First-principles data

Q: What does DFT (PBEsol) give for hexagonal diamond elemental silicon (space group No. 194) (+1.5% biaxial strain parallel to (10$\bar{1}$0))?
A: The isotropic shear modulus μ (Hill approximation) is 60.37 GPa, the Hill-averaged Young's modulus is 146.3 GPa, the energy difference ΔE with respect to the unstrained lattice is 5.852 meV/atom, the average in-plane normal stress (+ tensile, − compressive) is 3.067 GPa, the ν$_{VRH}$ is 0.211 and the longitudinal sound speed in the polycrystalline material is 8.508 km/s.
Measurements on unstrained Si (Fd-3m) find a shear modulus of 68.1 GPa (Voigt average of single-crystal constants), a Young's modulus of 169 GPa (along cantilever length) and a longitudinal speed of sound of 9.05 km/s. Measurements on unstrained Si (diamond, Fd-3m) find a Poisson's ratio of 0.22 (single crystal).

Q: What does PET-OMAD-S (machine-learned potential) give for Be2ZnCu3 (space group P-3m1)?
A: The isotropic shear modulus μ (Hill approximation) is 53.90 GPa, the Hill-averaged Young's modulus is 142.7 GPa, the largest normal-mode wavenumber at the simulation cell's Brillouin-zone center is 405.8 cm^-1, the energy of mixing ΔE$_{mix}$ (reference states: BeCu and ZnCu, both in space group Pm$\bar{3}$m) is 46.76 meV/atom, the ν$_{VRH}$ is 0.323 and the longitudinal sound speed in the polycrystalline material is 5.353 km/s.